Simulation summary

| Compound | Space group | System | observed | Method | Remark | Result |
|---|---|---|---|---|---|---|
| barium strontium palladium antimonide (BaSrPd4Sb4) | C2/m | - | - | DFT (PBE) | - | density 7.574 g/cm³; mean distance to the nearest neighbour 2.823 Å; lattice constant a 12.06 Å; lattice constant b 4.734 Å; lattice constant c 9.668 Å; β of the conventional cell 115.3 ° |
| 2H-SiC | P63mc | - | SiC (3C, F-43m): formation enthalpy = -62.7 kJ/mol (298 K) | SevenNet-l3i5 (machine-learned potential) | - | formation energy -0.27 eV per atom |
| Al2GaIn5As6Sb2 | Pm | - | - | WC | doubtful: it includes the strain energy of another functional's geometry | formation energy -0.19 eV per atom |
| Fe-Co-Ni compound Fe3Co2Ni | P4/mmm | ε_biax = -1.5% in the (001) plane | - | PET-OMat-S (machine-learned potential) | - | volume 11.4 Å³ per atom |
| WVCO | P3m1 | - | - | DFT (PBE) | - | density 9.308 g/cm³; mean distance to the nearest neighbour 1.947 Å; lattice constant a 2.975 Å; lattice constant c 6.116 Å; mean distance from the V site to its 4 nearest neighbours 1.979 Å |
| nevskite (bismuth monoselenide) | - | - | a = 5.99 Å (298 K), density = 8.4 g/cm³ (hexagonal) | r2SCAN+D3(BJ) | - | lattice constant a 4.214 Å; lattice constant c 23.38 Å; density 7.980 g/cm³; mean distance to the nearest neighbour 2.923 Å; shortest distance from Se to its first shell of neighbours 2.859 Å; longest distance from Se to its first shell of neighbours 3.095 Å |
| tantalum pentoxide | Pmm2 | - | - | DFT (PBEsol) | - | electron effective mass 0.56 electron masses |
| AlIn2NSb2 | P3m1 | - | - | PBE+D4 | - | volume 26.0 Å³ per atom |
| VOTe | Pmn21 | in the VOSe lattice | - | DFT (PBEsol) | - | magnetic moment 0.56 μB per atom |
| BaFe2PAs | I4mm | +2.4% uniaxial strain along [110] | - | DFT (r2SCAN) | - | lattice constant a 3.894 Å; lattice constant c 12.39 Å; density 6.274 g/cm³; mean distance to the nearest neighbour 2.445 Å; shortest distance from Ba to its first shell of neighbours 3.356 Å; longest distance from Ba to its first shell of neighbours 4.229 Å |
| Pr2O3 | P-3m1 | +1% uniaxial strain along [0001] | - | WC | - | density of states within about 0.2 eV of the Fermi level 1.910 states/eV per atom; spin polarisation near the Fermi level 100 %; largest spin moment on one atom 1.907 μB |
| Mn6O11F | Amm2 | - | - | PBE+U | - | lattice constant a 2.978 Å; lattice constant b 6.299 Å; lattice constant c 19.28 Å |
| GeSi3 | P2/m | (100) in-plane biaxial strain of -2.4%, no out-of-plane cell relaxation | - | DFT (PBEsol) | - | energy relative to the unstrained cell 17.20 meV/atom; mean in-plane stress, positive in tension -5.905 GPa |
| gallium aluminum arsenide (Ga4Al3As7) | Cm | ε_biax = -2.4% in the (100) plane | - | DFT (LDA) | - | longest distance from As to its first shell of neighbours 2.436 Å; strain normal to the (100) plane 1.464 % |
| titanium dioxide | Fd-3m | - | TiO2 (anatase, I41/amd): hole mass = 0.8 m_e | DFT (PBE) | doubtful | hole mass (harmonic mean over directions) 1.309 m_e |
| Mo-Sn compound MoSn2 | P6222 | ε_biax = +0.8% in the (0001) plane | - | DFT (PBEsol) | - | lowest optical phonon at the zone centre (negative if imaginary) 83.53 cm⁻¹ |